{"formula": "CsK2P", "sg": "Fm-3m", "xc": "BEEF-vdW", "volume per atom [Å3/atom]": 36.3}
{"formula": "Si2GeC", "sg": "Cm", "xc": "LAK", "formation energy from the elements [eV/atom]": 0.97}
{"formula": "Ba4InGa5Si2", "sg": "Imm2", "xc": "r2SCAN meta-GGA", "volume per atom [Å3/atom]": 28.9}
{"formula": "CaB2S4", "sg": "Cccm", "xc": "DFT-LDA", "formation energy from the elements [eV/atom]": -1.12}
{"formula": "CsScS2", "sg": "R-3m", "xc": "r2SCAN meta-GGA", "average electron effective mass [mₑ]": 0.55}
{"formula": "SrPdAu4", "sg": "Amm2", "xc": "DFT (PBEsol)", "volume per atom [Å3/atom]": 20.1}
{"formula": "HfZr2C3", "sg": "P3m1", "xc": "DFT (PBEsol)", "volume per atom [Å3/atom]": 15.9}
{"formula": "Cd3Zn4S6Se", "sg": "R3m", "xc": "r2SCAN meta-GGA", "direction-averaged hole mass m_h (harmonic mean) [mₑ]": 0.457}
{"formula": "ZrTiCo2Cu2In2", "sg": "P-4m2", "case": "-0.8% biaxial strain in the (110) plane", "xc": "r2SCAN meta-GGA", "mean density of states in a window of roughly ±0.2 eV centred on E_F [states/eV per atom]": 0.876, "E_strain [meV per atom]": 1.030, "average in-plane stress (tensile positive) [GPa]": -1.319}
{"formula": "LiSi2Sb3", "sg": "Imm2", "xc": "DFT (PBEsol)", "remark": "without LO-TO splitting", "highest Γ-point phonon frequency [cm⁻¹]": 384}
{"formula": "SrCa4Mg", "sg": "P4/mmm", "xc": "DFT (PBEsol)", "volume per atom [Å3/atom]": 39.1}
{"formula": "W2MoS5Te", "sg": "P3m1", "xc": "PBEsol+DMFT", "max. long-lived d moment (PM state) [μB]": 0.064, "largest instantaneous d-shell magnetic moment [μB]": 1.744}